Computed values

With B3LYP-D4/C-PCM, we obtain for TS2 of H₂O₂-mediated oxidation of the In-As bond in the In(OH)₂(H₂O)-AsH₂ cluster (InAs model) in aqueous solution (2 further explicit waters, etchant at 1 mol/L, multistep oxidation; at this point: As-O forms, In-As breaks, O-O breaks and H transfer) a r(In–As_leaving) of 2.801 angstrom and an imag. freq. (abs. value) of 558 cm^-1.